Calculated properties

Q: What does r²SCAN+rVV10 give for BF₃ adsorbed on freestanding graphene (0.77 intact molecules per nm²)?
A: The min. nonbonded d(B···C), B in adsorbate, C in surface is 2.98 angstrom and the largest Δr(B–F) upon adsorption is 0.002 angstrom.